Calculated properties

CrCoTe₂ (space group P3̄m1) | SevenNet-l3i5 (machine-learned potential) | lowest zone-centre optic mode frequency (negative when imaginary) -55.09 cm⁻¹
lonsdaleite (C), biaxially strained by +2% in the (0001) plane, cell otherwise fixed | PBE | lowest zone-centre optic mode frequency (negative when imaginary) 519.9 cm⁻¹
La2NiZnO6 (space group R-3) | PBEsol | lowest zone-centre optic mode frequency (negative when imaginary) 69.08 cm⁻¹
GaInPSb (space group Pmm2), +1% equibiaxial strain in (001) | PET-OMAD-S (machine-learned potential) | lowest zone-centre optic mode frequency (negative when imaginary) 56.91 cm⁻¹
Ta₆CP₅ (space group P2/m) | SevenNet-l3i5 (machine-learned potential) | lowest zone-centre optic mode frequency (negative when imaginary) -68.03 cm⁻¹
ZrTa2 (space group I4/mmm), -3% uniaxial strain along [001] | PET-MAD-S 1.6 (machine-learned potential) | lowest zone-centre optic mode frequency (negative when imaginary) 121.1 cm⁻¹
K2TeBrF6 (space group Fm-3m) | SevenNet-0 (machine-learned potential) | lowest zone-centre optic mode frequency (negative when imaginary) -101.9 cm⁻¹
alpha-quartz SiO₂ | PBE | lowest zone-centre optic mode frequency (negative when imaginary) 112.4 cm⁻¹ | mean clamped-ion dielectric constant 2.418 | static refractive index n(0) averaged over directions 1.555 | signed birefringence (n_ε − n_ω) 0.010 [experimental value: electronic permittivity 2.4 (α-quartz), refractive index 1.544 (quartz, at 589 nm, birefringent), size of the birefringence 0.009 (quartz, approximate value)]